Compound & Space group & Method & Theoretical smallest valence-to-conduction band gap at the same k-point [eV] \\
\hline
HfSn2PtSe8 & P2/m & HSE06+D3 & 1.037 \\